First-principles data

low-density a-InGaZnO4 (ρ = 4.75 g/cm³), O atom (bonded to 2 In and 2 Zn; 3.79 Å from the defect) at an O vacancy (charge 0; the missing O was bonded to 2 In, 1 Ga and 1 Zn; nearest metals Zn at 1.8 Å, Ga at 1.9 Å, In at 2.6 Å, In at 2.6 Å and Ga at 3.3 Å)
functional: r2SCAN
remark: not checked against measurements; a learned potential made the glass; with the core hole its sign may differ
initial-state O 1s binding-energy shift (relative to its element's mean in the defect-free film): 0.08 eV
initial-state O 1s binding-energy shift (relative to the same atom without the defect): 0.28 eV

α-quartz SiO2(0001) with a geminal silanol density of 9.7 nm⁻², after 6.3 nm⁻² of surface OH was swapped for Cl, surface unit cell of 1.44 nm²
functional: HSE06//r2SCAN+rVV10
shift of the vacuum level from the unmodified surface (against the potential deep in the slab): 0.42 eV